Simulation summary

formula  case  theory  B–F distance (center to ligand) [Å]  B–O distance [Å]  smallest F–B–F valence angle [deg]  maximum F-B-F angle [deg]  F-B-O bond angle [deg]
gaseous BF3(OMe2)  name: (dimethyl ether)trifluoroboron  ωB97X-D3(BJ)  1.361  1.685  115  116  103